Within PBE, KBaPdH3 (space group P63/mmc) is found to have a ρ of 4.18 g cm⁻³, an E_hull (compound itself excluded from the hull) of 53 meV/atom and a cohesive energy of the solid of 2.58 eV atom⁻¹.